Calculated properties

r²SCAN gives an O atom (bonded to 2 In, 1 Ga and 1 Zn at 1.97 to 2.27 Å) in non-crystalline InGaZnO4 formed by cooling at 3 kelvin per picosecond (pristine structure from quench run 1) (remark: such values missed their lab check; a learned potential made the glass) a NQCC C_Q for ¹⁷O of -1.80 MHz and an asymmetry parameter η of the electric field gradient tensor of 0.89.